First-principles data

* non-crystalline In-Zn oxide of metal composition In:Zn = 1:5, O atom (bonded to 4 Zn; 3.22 Å from the defect) at an O vacancy holding one H (charge +1; as H on metal; the missing O was bonded to 4 Zn; nearest metals Zn at 1.9 Å, Zn at 2.0 Å, Zn at 2.1 Å, Zn at 2.1 Å and Zn at 3.5 Å): r2SCAN (remark: such values missed their lab check; a learned potential made the glass) quadrupole coupling C_Q of ¹⁷O 1.36 MHz, field-gradient asymmetry η 0.84
* amorphous In-Ga oxide (In:Ga = 2:1), In atom (bonded to 5 O; 3.82 Å from the defect) at an O vacancy holding one H (charge +1; as H on metal; the missing O was bonded to 2 In and 1 Ga; nearest metals Ga at 1.9 Å, In at 2.1 Å, In at 2.2 Å, In at 3.4 Å and In at 3.6 Å): r2SCAN (remark: not checked against measurements; a learned potential made the glass; without the cell's charged background, about 0.2 eV higher per unit of positive charge; with the core hole its sign may differ) initial-state In 1s binding-energy shift (relative to its element's mean in the defect-free film) 0.07 eV, initial-state In 1s binding-energy shift (relative to the same atom without the defect) 0.06 eV
* NH2/NH-terminated β-Si3N4(0001) with 6.0 NH2 nm⁻² and 6.0 NH nm⁻², N atom (in a molecule with no bond to the surface; bonded to 2 H and C; accepting an H bond from N, donating 2 H bonds to N) of intact adsorbed (3-aminopropyl)triethoxysilane, 0.67 nm⁻² coverage: r²SCAN ΔSCF on r²SCAN+rVV10 geometries (remark: its lab check passed, but had no case like this) core-level N 1s binding energy (from the vacuum level of the adsorbate-free surface, calibrated to one measured line) 402.53 eV, core-level N 1s binding-energy shift (relative to the substrate's own line) 2.11 eV, initial-state part of the N 1s shift (relative to the substrate's own line) 1.10 eV, final-state (screening) part of the N 1s shift (relative to the substrate's own line) 1.01 eV
* ZrO2 + 6.25 at.% Nd (cation basis), orthorhombic Pbca, antipolar, with 1.56% of O sites empty to balance the dopant charge, film constrained in plane to the (111) net of the polar phase, biaxially strained by 0%, own lowest-energy orientation, alloy modeled by one Zr30Nd2O63 SQS: r²SCAN+rVV10 (remark: not checked against measurements) shortest edge of the pseudocubic cell 5.062 Å, middle edge of the pseudocubic cell 5.119 Å, longest edge of the pseudocubic cell 5.284 Å
* interfacial N dangling bond backed by three Ga, with F added, in SiO2 on the polar faces of GaN, d = 1.1 Å into GaN, interface 2: N-polar GaN(000-1)/SiO2: HISS (remark: one site in one model; the site was built around H, so may be tight; a lower structure may be missing; the passivant doesn't stay bonded at the defect; the defect moves or rebonds away from this site; not checked against measurements) binding energy (positive if bound) relative to a free F atom (charge -1 before and after) 2.05 eV, binding energy (positive if bound) relative to a free F atom (Fermi level at mid-gap of GaN) 1.83 eV, binding energy (positive if bound) relative to a free F atom (Fermi level at the CBM of GaN) 3.41 eV
* o-HfO2 [Pca21], yttrium–yttrium complex (Y_Hf–Y_Hf), charge -1, spin 1/2, about C1 symmetry, nucleus: O with 2 Hf at 2.12 to 2.15 Å, 1 O at 2.37 Å and 1 Y at 2.38 Å, with the most spin: HSE06 (remark: this charge is never the stable one; the electron may be partly the host's own) net p spin on the atom (in its PAW sphere) 0.558 electrons
* a-InGaZnO (In:Ga:Zn = 1:4:1), Zn atom (neighbours O at 1.88, 1.93, 2.04 and 2.09 Å; nearest metal Ga at 2.93 Å; 2.67 Å from the defect) at an O vacancy (charge +2; the missing O was bonded to 2 Ga and 1 Zn; nearest metals Ga at 2.0 Å, Ga at 2.3 Å, Ga at 2.6 Å, Zn at 2.7 Å and In at 3.4 Å): LAK on r²SCAN geometries (remark: such values missed their lab check; a learned potential made the glass; includes a lasting rearrangement of the glass) quadrupole coupling C_Q of ⁶⁷Zn 27.4 MHz, field-gradient asymmetry η 0.80
* bare Ru(0001), C atom (bonded to 2 H, N and C; one of 6 alike) of intact adsorbed Ta(NtBu)(NEt2)3, coverage 0.63 per nm²: r²SCAN on r²SCAN+rVV10 geometries Bader charge of C (ground state) 0.36 e, Bader charge of C (with the core hole, counting its charge) -0.76 e, adsorbate's gain of Bader electrons with the core hole (which overstates the charge transfer) 0.61, range of the initial-state C 1s shifts over the like atoms (highest less lowest) 0.55 eV
* Si dangling bond backed by two Si and one Ge near the interface of the HfO2/SiO2 stack on Si0.75Ge0.25(001) strained to Si, 0.4 Å into the Si0.75Ge0.25 from interface 1, the upper (001) face of Si0.75Ge0.25 against SiO2, total charge 0, reaction: Si• + HCl → Si-Cl + H: LC-ωPBE + transition-state theory with a kT/h prefactor (remark: one path at one site in one model; the released atom ends up bonded, not free; an end point may not be fully relaxed; not checked against measurements) log10 of the zero-point-corrected forward rate per second (at 125 °C) -6.8, log10 of the zero-point-corrected forward rate per second (at 400 °C) 1.5
* gaseous InCl(NMe3), name: chloro(trimethylamine)indium: G0W0@ωB97X-D3(BJ)//ωB97X-D3(BJ) (remark: not checked against measurements) binding energy of occupied level 14 (counted from the highest, with levels of like energy grouped) 23.7 eV, binding energy of occupied level 15 (counted from the highest, with levels of like energy grouped) 23.7 eV, binding energy of occupied level 16 (counted from the highest, with levels of like energy grouped) 23.8 eV, binding energy of occupied level 17 (counted from the highest, with levels of like energy grouped) 29.4 eV
* silicon monovacancy near the interface of Al2O3 with the (001) face of silicon, d = 8.6 Å into Si, interface 1, upper Si (001)/Al2O3, 4 Si neighbours bonded to the site, E_F = VBM(Si), referenced to Si: HISS (remark: one site in one model; not checked against measurements) formation energy (charge -2) 6.94 eV
* C96H54 model of a-C:H at 36 at% H, reaction C=C + HCl → C(Cl)-CH of one molecule with one C=C bond, at one 1.37 Å bond picked for a low product, with the attacked C bonded to 1 H and 2 C, and the double bond's other C to 3 C at angles of 108° and 127° to the bond: r²SCAN+rVV10 (remark: this method missed its lab check on reaction energies; the glass is a bond-switching model) free energy of reaction (each gas at 1 bar, 25 °C) -1.01 eV, free energy of reaction (each gas at 1 bar, 400 °C) -0.39 eV, free energy of reaction (each gas at 1 bar, 900 °C) 0.42 eV